First-principles data

Crystal	Symmetry	Case	Method	Remark	Result
HfZrO4	Pc	Mg on Hf's site next to Ti on Hf's site, polar orthorhombic phase, Hf and Zr in alternate (001) planes, charge -1, spin 1/2, about C1 symmetry, nucleus: O with 1 Ti at 1.78 Å, 1 Zr at 2.22 Å and 1 Mg at 2.34 Å, 2.71 Å from the atom with the most spin	DD-PBE0 on HSE06 geometries	this charge is never the stable one	¹⁷O isotropic hyperfine coupling constant -5.05 MHz; ¹⁷O dipolar hyperfine coupling T (A∥ = a$_{iso}$ + 2T) -4.83 MHz; ¹⁷O nuclear quadrupole coupling e²Qq/h -0.84 MHz; Voronoi spin population of the atom 0.026 electrons
baddeleyite (zirconia)	-	Bi substituting for Zr, charge 0, spin 1/2, about C1 symmetry, nucleus: O with 2 Zr at 2.03 to 2.14 Å and 1 Bi at 2.13 Å, 2.13 Å from the atom with the most spin	r²SCAN on HSE06 geometries	this charge is never the stable one; in a test radical the isotropic part was over 25% off the all-electron value	¹⁷O isotropic hyperfine coupling constant -43.6 MHz; ¹⁷O dipolar hyperfine coupling T (A∥ = a$_{iso}$ + 2T) -18.9 MHz
o-hafnium oxide	Pca2$_1$, no. 29	Sr substituting for Hf neighboring Sr substituting for Hf, charge 0, spin 1, about C1 symmetry, nucleus: O with 2 Hf at 2.02 to 2.07 Å, 1 O at 2.23 Å and 1 Sr at 2.57 Å, 3.14 Å from the atom with the most spin	r²SCAN on HSE06 geometries	the electron may be partly the host's own; in a test radical the isotropic part was over 25% off the all-electron value	¹⁷O isotropic hyperfine coupling constant -37.2 MHz; ¹⁷O dipolar hyperfine coupling T (A∥ = a$_{iso}$ + 2T) -38.6 MHz
α-alumina	R$\bar{3}$c, no. 167	F substituting for O neighboring Ca substituting for Al, charge +1, spin 1/2, about C1 symmetry, nucleus: O with 4 Al at 1.87 to 2.17 Å and 1 O at 2.12 Å, with the most spin	hybrid DFT (HSE06)	-	¹⁷O isotropic hyperfine coupling constant -60.1 MHz; ¹⁷O dipolar hyperfine coupling T (A∥ = a$_{iso}$ + 2T) -80.5 MHz; ¹⁷O nuclear quadrupole coupling e²Qq/h -8.36 MHz; nuclear quadrupole coupling asymmetry η 0.40; Voronoi spin population of the atom 0.488 electrons; N$_s$↑ − N$_s$↓ in the atom's PAW sphere 0.011 electrons
rutile titanium dioxide	P4$_2$/mnm, no. 136	Ni substituting for Ti, charge +2, spin 1, about Cs symmetry, nucleus: O with 1 Ni at 1.85 Å and 2 Ti at 1.95 to 1.98 Å, 2.79 Å from the atom with the most spin, mean of 2 alike	DD-PBE0 on HSE06 geometries	a lower, rearranged state exists; the ground state is unsure	¹⁷O isotropic hyperfine coupling constant 1.98 MHz; ¹⁷O dipolar hyperfine coupling T (A∥ = a$_{iso}$ + 2T) 1.98 MHz; ¹⁷O nuclear quadrupole coupling e²Qq/h -7.51 MHz; Voronoi spin population of the atom -0.011 electrons
bixbyite indium oxide	-	Be substituting for In, charge 0, spin 1/2, on the In site with 6 O at a mean 2.19 Å, about C1 symmetry, nucleus: O with 3 In at 2.18 to 2.25 Å, with the most spin	PBEsol on HSE06 geometries	a lower, rearranged state exists	¹⁷O isotropic hyperfine coupling constant -24.0 MHz; ¹⁷O dipolar hyperfine coupling T (A∥ = a$_{iso}$ + 2T) -87.1 MHz; ¹⁷O nuclear quadrupole coupling e²Qq/h -6.96 MHz; Voronoi spin population of the atom 0.597 electrons
alpha-quartz silica	P3$_2$21, no. 154	Si-site vacancy neighboring S substituting for O, charge +1, spin 1/2, about C1 symmetry, nucleus: O with 1 Si at 1.59 Å, 2.07 Å from the atom with the most spin	DD-PBE0 on HSE06 geometries	this charge is never the stable one	¹⁷O isotropic hyperfine coupling constant -124 MHz; ¹⁷O dipolar hyperfine coupling T (A∥ = a$_{iso}$ + 2T) -51.0 MHz; Voronoi spin population of the atom 0.303 electrons
alpha-quartz germanium dioxide	P3$_1$21, no. 152	oxygen–germanium divacancy, charge +1, spin 1/2, about C1 symmetry, nucleus: O with 1 Ge at 1.77 Å, with the most spin	r²SCAN on HSE06 geometries	in a test radical the isotropic part was over 25% off the all-electron value	¹⁷O isotropic hyperfine coupling constant -93.4 MHz; ¹⁷O dipolar hyperfine coupling T (A∥ = a$_{iso}$ + 2T) -137 MHz
rock salt magnesium oxide	-	Co substituting for Mg, charge 0, spin 3/2, about D2h symmetry, nucleus: O with 5 Mg at 2.08 to 2.10 Å and 1 Co at 2.13 Å, 2.13 Å from the atom with the most spin, mean of 4 alike	hybrid DFT (HSE06)	-	¹⁷O isotropic hyperfine coupling constant -11.9 MHz; ¹⁷O dipolar hyperfine coupling T (A∥ = a$_{iso}$ + 2T) -2.78 MHz; ¹⁷O nuclear quadrupole coupling e²Qq/h -1.14 MHz; nuclear quadrupole coupling asymmetry η 0.22; Voronoi spin population of the atom 0.042 electrons; N$_s$↑ − N$_s$↓ in the atom's PAW sphere 0.004 electrons
hafnium silicate	I4$_1$/amd, no. 141	Ge substituting for Hf, charge +1, spin 1/2, about C1 symmetry, nucleus: O with 1 Si at 1.61 Å and 2 Hf at 2.11 to 2.24 Å, 2.61 Å from the atom with the most spin	hybrid DFT (HSE06)	-	¹⁷O isotropic hyperfine coupling constant -2.64 MHz; ¹⁷O dipolar hyperfine coupling T (A∥ = a$_{iso}$ + 2T) -7.85 MHz; ¹⁷O nuclear quadrupole coupling e²Qq/h -2.31 MHz; nuclear quadrupole coupling asymmetry η 0.73; Voronoi spin population of the atom 0.042 electrons; N$_s$↑ − N$_s$↓ in the atom's PAW sphere 0.001 electrons
cubic yttrium oxide	-	Fe substituting for Y, charge -1, spin 2, on the Y site with 6 O at a mean 2.28 Å, about Ci symmetry, nucleus: O with 3 Y at 2.22 to 2.28 Å and 1 Fe at 2.30 Å, 2.3 Å from the atom with the most spin, mean of 4 alike	DD-PBE0 on HSE06 geometries	-	¹⁷O isotropic hyperfine coupling constant -6.56 MHz; ¹⁷O dipolar hyperfine coupling T (A∥ = a$_{iso}$ + 2T) -1.40 MHz; ¹⁷O nuclear quadrupole coupling e²Qq/h -1.84 MHz; Voronoi spin population of the atom 0.032 electrons